DFT results

Task: estimate the r2SCAN meta-GGA result for a hydrogen dopant on an oxygen site in monoclinic HfO2 (threefold-coordinated O site, charge state -1, H displaced off-site on relaxation).
Answer: H off-centering distance d_off 0.50 Å